Computed values

Q: What does HSE06-D3(BJ)//r2SCAN+rVV10 give for the reaction AsH3(g) → AsH2* + H* (dissociative adsorption) at the two atoms of one dimer (bare Ge and bare Ge) on otherwise Cl-saturated Ge(001)(2×1) (cell cross-section 2.56 nm² parallel to the surface) (remark: r2SCAN+rVV10 missed its lab check on barriers)?
A: The surface reaction barrier from the adsorbed reactant, E_act is 0.93 eV, the transition state energy with respect to the isolated reactants is -0.50 eV and the reverse barrier height Eb,rev is 1.55 eV.

Task: estimate the rev-vdW-DF2//r2SCAN+rVV10 result for the reaction C6H4N3* + H2 → benzotriazole + H* at a full inhibitor layer of benzotriazole (bound by benzotriazole + NH2* → C6H4N3* + NH3; 3.4 per nm²) on amorphous Si3N4 with surface densities of 4.3 NH2 and 4.3 NH per nm² (cell footprint 1.16 nm²) (remark: r2SCAN+rVV10 missed its lab check on layers' densities and losses; its edge-sharing tetrahedra may be unusually reactive; one patch of a glass that a learned potential made; the slab has a lower form).
Answer: ETS − EIS, with the adsorbed state as initial state (IS) 2.33 eV, TS energy relative to separated reactants 2.19 eV, reaction energy from the separated reactants to the adsorbed products 0.22 eV, reaction energy including product desorption, relative to the separated reactants 1.09 eV and byproduct desorption energy, E_des 0.87 eV